Calculated properties

Calculations on Pb2GeSn (Pmm2, #25) with DFT (r2SCAN) yield a frequency of the lowest Γ-point optical mode (negative values denote imaginary frequencies) of 13.76 cm⁻¹.

With SG4, we obtain for LaPd4Al3 (R-3m, #166) (remark: without LO-TO splitting) a highest-frequency Γ mode without LO–TO splitting of 342 cm⁻¹.

With optPBE-vdW, we obtain for MgCdZnSe3 (Imm2) a harmonic average of the effective mass of holes over crystal directions of 0.311 m_0.

Calculations on Ga4PAsSb2 (Pmm2) with SevenNet-0+D3(BJ) (machine-learned potential) yield a frequency of the lowest Γ-point optical mode (negative values denote imaginary frequencies) of 50.14 cm⁻¹.